DFT results

gaseous TiF3(NH2), name: amidotrifluorotitanium | binary-encounter-Bethe (BEB) theory on Hartree-Fock orbitals with an ωB97M-V threshold (remark: not checked against measurements; Hartree-Fock's electronic state may differ from DFT's) | peak total electron-impact ionisation cross-section 7.81 Å² | electron energy at the peak of the ionisation cross section 110 eV
gaseous YCp2, name: bis(cyclopentadienyl)yttrium | binary-encounter-Bethe (BEB) theory on Hartree-Fock orbitals with an ωB97M-V threshold (remark: not checked against measurements; Hartree-Fock's electronic state may differ from DFT's) | peak total electron-impact ionisation cross-section 26.7 Å² | electron energy at the peak of the ionisation cross section 68 eV
gaseous SiH3(NC4H8), name: (pyrrolidino)silane | binary-encounter-Bethe (BEB) theory on Hartree-Fock orbitals with an ωB97M-V threshold (remark: not checked against measurements) | peak total electron-impact ionisation cross-section 16.1 Å² | electron energy at the peak of the ionisation cross section 73 eV
gaseous TaCl4(OAc), name: (acetato)tetrachlorotantalum | binary-encounter-Bethe (BEB) theory on Hartree-Fock orbitals with an ωB97M-V threshold (remark: not checked against measurements; Hartree-Fock's electronic state may differ from DFT's) | peak total electron-impact ionisation cross-section 21.3 Å² | electron energy at the peak of the ionisation cross section 80 eV
gaseous GeMe2I, name: iododimethylgermanium | binary-encounter-Bethe (BEB) theory on Hartree-Fock orbitals with an ωB97M-V threshold (remark: not checked against measurements) | peak total electron-impact ionisation cross-section 14.8 Å² | electron energy at the peak of the ionisation cross section 60 eV
gaseous BaF2, name: barium difluoride | binary-encounter-Bethe (BEB) theory on Hartree-Fock orbitals with an ωB97M-V threshold (remark: not checked against measurements; too low, as an outer core shell is left out) | peak total electron-impact ionisation cross-section 5.92 Å² | electron energy at the peak of the ionisation cross section 90 eV
gaseous LaEtCl2, name: dichloro(ethyl)lanthanum | binary-encounter-Bethe (BEB) theory on Hartree-Fock orbitals with an ωB97M-V threshold (remark: not checked against measurements; Hartree-Fock's electronic state may differ from DFT's) | peak total electron-impact ionisation cross-section 17.1 Å² | electron energy at the peak of the ionisation cross section 69 eV
gaseous MoClBr2, name: dibromochloromolybdenum | binary-encounter-Bethe (BEB) theory on Hartree-Fock orbitals with an ωB97M-V threshold (remark: not checked against measurements; Hartree-Fock's electronic state may differ from DFT's) | peak total electron-impact ionisation cross-section 14.6 Å² | electron energy at the peak of the ionisation cross section 68 eV
gaseous B(OH), name: hydroxoboron | binary-encounter-Bethe (BEB) theory on Hartree-Fock orbitals with an ωB97M-V threshold (remark: not checked against measurements) | peak total electron-impact ionisation cross-section 3.63 Å² | electron energy at the peak of the ionisation cross section 77 eV
gaseous HfMe, name: methylhafnium | binary-encounter-Bethe (BEB) theory on Hartree-Fock orbitals with an ωB97M-V threshold (remark: not checked against measurements; its ionization threshold is unsure; Hartree-Fock's electronic state may differ from DFT's) | peak total electron-impact ionisation cross-section 9.63 Å² | electron energy at the peak of the ionisation cross section 53 eV
gaseous HfCl4(py), name: tetrachloro(pyridine)hafnium | binary-encounter-Bethe (BEB) theory on Hartree-Fock orbitals with an ωB97M-V threshold (remark: not checked against measurements; Hartree-Fock's electronic state may differ from DFT's) | peak total electron-impact ionisation cross-section 26.5 Å² | electron energy at the peak of the ionisation cross section 74 eV
gaseous Al(NMe2), name: (dimethylamido)aluminium | binary-encounter-Bethe (BEB) theory on Hartree-Fock orbitals with an ωB97M-V threshold (remark: not checked against measurements) | peak total electron-impact ionisation cross-section 11.3 Å² | electron energy at the peak of the ionisation cross section 66 eV
gaseous TeOCl2, name: dichlorooxotellurium | binary-encounter-Bethe (BEB) theory on Hartree-Fock orbitals with an ωB97M-V threshold (remark: not checked against measurements) | peak total electron-impact ionisation cross-section 11.1 Å² | electron energy at the peak of the ionisation cross section 75 eV
gaseous SnCl(NH2)3, name: triamidochlorotin | binary-encounter-Bethe (BEB) theory on Hartree-Fock orbitals with an ωB97M-V threshold (remark: not checked against measurements) | peak total electron-impact ionisation cross-section 14.1 Å² | electron energy at the peak of the ionisation cross section 74 eV
gaseous AlMe3(PMe3), name: trimethyl(trimethylphosphine)aluminium | binary-encounter-Bethe (BEB) theory on Hartree-Fock orbitals with an ωB97M-V threshold (remark: not checked against measurements) | peak total electron-impact ionisation cross-section 24.8 Å² | electron energy at the peak of the ionisation cross section 68 eV
gaseous AlMe3(NH3), name: amminetrimethylaluminium | binary-encounter-Bethe (BEB) theory on Hartree-Fock orbitals with an ωB97M-V threshold (remark: not checked against measurements) | peak total electron-impact ionisation cross-section 16.0 Å² | electron energy at the peak of the ionisation cross section 68 eV
gaseous Ni(PF3), name: (trifluorophosphine)nickel | binary-encounter-Bethe (BEB) theory on Hartree-Fock orbitals with an ωB97M-V threshold (remark: not checked against measurements; its ionization threshold is unsure; Hartree-Fock's electronic state may differ from DFT's) | peak total electron-impact ionisation cross-section 9.22 Å² | electron energy at the peak of the ionisation cross section 120 eV
gaseous Mo(MeCp)(CO)2(NO), name: dicarbonyl(methylcyclopentadienyl)(nitrosyl)molybdenum | binary-encounter-Bethe (BEB) theory on Hartree-Fock orbitals with an ωB97M-V threshold (remark: not checked against measurements; its ionization threshold is unsure; Hartree-Fock's electronic state may differ from DFT's) | peak total electron-impact ionisation cross-section 25.7 Å² | electron energy at the peak of the ionisation cross section 82 eV
gaseous Si(nBu)F3, name: butyltrifluorosilane | binary-encounter-Bethe (BEB) theory on Hartree-Fock orbitals with an ωB97M-V threshold (remark: not checked against measurements) | peak total electron-impact ionisation cross-section 14.6 Å² | electron energy at the peak of the ionisation cross section 90 eV
gaseous TaF5(NCMe), name: (acetonitrile)pentafluorotantalum | binary-encounter-Bethe (BEB) theory on Hartree-Fock orbitals with an ωB97M-V threshold (remark: not checked against measurements; its ionization threshold is unsure; Hartree-Fock's electronic state may differ from DFT's) | peak total electron-impact ionisation cross-section 13.1 Å² | electron energy at the peak of the ionisation cross section 110 eV
gaseous Ga(SiH3)3, name: tris(silyl)gallium | binary-encounter-Bethe (BEB) theory on Hartree-Fock orbitals with an ωB97M-V threshold (remark: not checked against measurements) | peak total electron-impact ionisation cross-section 16.8 Å² | electron energy at the peak of the ionisation cross section 59 eV
gaseous [MgF2]2, name: magnesium difluoride dimer | binary-encounter-Bethe (BEB) theory on Hartree-Fock orbitals with an ωB97M-V threshold (remark: not checked against measurements; its ionization threshold is unsure) | peak total electron-impact ionisation cross-section 7.92 Å² | electron energy at the peak of the ionisation cross section 107 eV
gaseous CF2BrCF2Br, name: 1,2-dibromotetrafluoroethane | binary-encounter-Bethe (BEB) theory on Hartree-Fock orbitals with an ωB97M-V threshold (remark: not checked against measurements) | peak total electron-impact ionisation cross-section 13.0 Å² | electron energy at the peak of the ionisation cross section 90 eV
gaseous ZrCl4(py), name: tetrachloro(pyridine)zirconium | binary-encounter-Bethe (BEB) theory on Hartree-Fock orbitals with an ωB97M-V threshold (remark: not checked against measurements; Hartree-Fock's electronic state may differ from DFT's) | peak total electron-impact ionisation cross-section 26.6 Å² | electron energy at the peak of the ionisation cross section 75 eV
gaseous SiF3(OH), name: trifluoro(hydroxy)silane | binary-encounter-Bethe (BEB) theory on Hartree-Fock orbitals with an ωB97M-V threshold (remark: not checked against measurements) | peak total electron-impact ionisation cross-section 6.36 Å² | electron energy at the peak of the ionisation cross section 116 eV
gaseous MoCl3(NCMe)2, name: bis(acetonitrile)trichloromolybdenum | binary-encounter-Bethe (BEB) theory on Hartree-Fock orbitals with an ωB97M-V threshold (remark: not checked against measurements; Hartree-Fock's electronic state may differ from DFT's) | peak total electron-impact ionisation cross-section 27.2 Å² | electron energy at the peak of the ionisation cross section 72 eV
gaseous CBrI2, name: bromodiiodomethyl radical | binary-encounter-Bethe (BEB) theory on Hartree-Fock orbitals with an ωB97M-V threshold (remark: not checked against measurements) | peak total electron-impact ionisation cross-section 15.7 Å² | electron energy at the peak of the ionisation cross section 58 eV
gaseous MoCp(NO), name: (cyclopentadienyl)(nitrosyl)molybdenum | binary-encounter-Bethe (BEB) theory on Hartree-Fock orbitals with an ωB97M-V threshold (remark: not checked against measurements; its ionization threshold is unsure; Hartree-Fock's electronic state may differ from DFT's; a ground state's spin is unsure; spin-contaminated) | peak total electron-impact ionisation cross-section 18.1 Å² | electron energy at the peak of the ionisation cross section 78 eV
gaseous SrH, name: strontium monohydride | binary-encounter-Bethe (BEB) theory on Hartree-Fock orbitals with an ωB97M-V threshold (remark: not checked against measurements) | peak total electron-impact ionisation cross-section 7.83 Å² | electron energy at the peak of the ionisation cross section 28 eV
gaseous WOS2, name: oxodisulfidotungsten | binary-encounter-Bethe (BEB) theory on Hartree-Fock orbitals with an ωB97M-V threshold (remark: not checked against measurements; Hartree-Fock's electronic state may differ from DFT's) | peak total electron-impact ionisation cross-section 12.7 Å² | electron energy at the peak of the ionisation cross section 68 eV
gaseous ZrClI, name: chloroiodozirconium | binary-encounter-Bethe (BEB) theory on Hartree-Fock orbitals with an ωB97M-V threshold (remark: not checked against measurements; its ionization threshold is unsure; Hartree-Fock's electronic state may differ from DFT's) | peak total electron-impact ionisation cross-section 13.3 Å² | electron energy at the peak of the ionisation cross section 58 eV
gaseous InFBr2, name: dibromofluoroindium | binary-encounter-Bethe (BEB) theory on Hartree-Fock orbitals with an ωB97M-V threshold (remark: not checked against measurements) | peak total electron-impact ionisation cross-section 11.5 Å² | electron energy at the peak of the ionisation cross section 75 eV